[r2SCAN meta-GGA] Li12Mg3Si4 in I-43d: calculated density = 1.47 g/cm³, cohesive energy = 2.49 eV/atom, DOS at the Fermi level = 0.084 per eV per atom